Simulation summary

| formula | space group | method | result | measured |
|---|---|---|---|---|
| rock-salt LaP | Fm-3m | DFT-r2SCAN | mass per unit volume 5.04 g cm⁻³; E_coh per atom 5.48 eV per atom | density = 5.18 g/cm³ (cubic, theoretical density), cohesive energy = 1050 kJ/mol (heats of formation) |
| Rb2AuF4 | #15 | DFT-r2SCAN | mass per unit volume 5.08 g cm⁻³; energy relative to competing phases 71 meV per atom; E_coh per atom 3.34 eV per atom | - |
| CdInBr3 | #62 | r2SCAN+rVV10 | mass per unit volume 5.27 g cm⁻³; energy relative to competing phases -1 meV per atom; E_coh per atom 2.61 eV per atom | - |
| shandite-type Co3Sn2S2 | - | DFT-r2SCAN | mass per unit volume 7.36 g cm⁻³; energy relative to competing phases 20 meV per atom; E_coh per atom 4.09 eV per atom; total DOS at the Fermi energy 0.25 per eV per atom | density = 7.25 g/cm³ (rhombohedral, 298 K, calculated from X-ray cell) |
| iron(III) iodide | #12 | r2SCAN+rVV10 | mass per unit volume 4.34 g cm⁻³; E_coh per atom 2.59 eV per atom | - |
| Rb2CuHgCl6 | C2/c | r2SCAN+rVV10 | mass per unit volume 3.91 g cm⁻³; energy relative to competing phases 47 meV per atom; E_coh per atom 2.86 eV per atom | - |
| Tm2CuO4 | #64 | DFT-r2SCAN | mass per unit volume 9.19 g cm⁻³; energy relative to competing phases 26 meV per atom | - |
| CsZnSb2 | #139 | r2SCAN+rVV10 | mass per unit volume 5.44 g cm⁻³; energy relative to competing phases 41 meV per atom; E_coh per atom 2.35 eV per atom; total DOS at the Fermi energy 0.30 per eV per atom | - |
| KNaO | #63 | r2SCAN+rVV10 | mass per unit volume 2.38 g cm⁻³; energy relative to competing phases 202 meV per atom; E_coh per atom 2.74 eV per atom | - |
| KAgTe | P4/nmm | DFT-r2SCAN | mass per unit volume 4.97 g cm⁻³; energy relative to competing phases 26 meV per atom; E_coh per atom 2.74 eV per atom | - |
| α-copper(I) tetrabromoaluminate | - | DFT-PBE | mass per unit volume 3.59 g cm⁻³; energy relative to competing phases -26 meV per atom; E_coh per atom 2.94 eV per atom | - |
| PbCdOCl2 | Pnma | DFT-r2SCAN | mass per unit volume 6.15 g cm⁻³; E_coh per atom 3.14 eV per atom | - |